Computed values

Q: What does LAK ΔSCF on r2SCAN geometries give for an O atom (neighbours Ga at 1.86 Å (which has 4 O), In at 2.19 Å (5 O), In at 2.33 Å (5 O), In at 2.36 Å (5 O)) in underdense amorphous InGaZnO4 of density 5.24 g/cm³ (quenched sample no. 5, free of defects) (remark: not checked against measurements; a learned potential made the glass)?
A: The core-electron binding energy shift ΔCEBE of O 1s from the O mean in the defect-free film is -0.06 eV.